DFT results

crystal, space group, functional, remark, formation energy from the elements [eV per atom]
Sc₂SbSe, #166, HSE06, -, -1.44
Al₃B₄Sb₅As₂, #44, AM05, doubtful: it includes the strain energy of another functional's geometry, 0.24
Mg2KAlTe4, I-42m, rSCAN, doubtful: it includes the strain energy of another functional's geometry, -0.93
Y-Ni-Zn compound Y₃Ni₄Zn₂, #12, AM05, doubtful: it includes the strain energy of another functional's geometry, -0.31
Cr-Zn-Ga compound CrZn₆Ga₆, #12, LDA, doubtful: it includes the strain energy of another functional's geometry, 0.08
Cd-Co compound Cd₄Co, #72, PET-OMat-S (machine-learned potential), -, 0.14
Ca-Au-Mg compound Ca₅Au₄Mg, #123, PBEsol, -, -0.62
Y-Ag-Cd compound YAgCd, #12, SCAN+rVV10, -, -0.40
AuGaF5, P4/n, r2SCAN-L, doubtful: it includes the strain energy of another functional's geometry, -1.80
InAl3P3N, Pmm2, PET-MAD-S 1.6 (machine-learned potential), -, -0.61
IrPd₂NiSi₄ (iridium palladium nickel silicide), #6, HSE06, doubtful: it includes the strain energy of another functional's geometry, -0.66
Ta₃MnO₈ (tantalum manganese oxide), #8, PBEsol, not the ground state, -2.55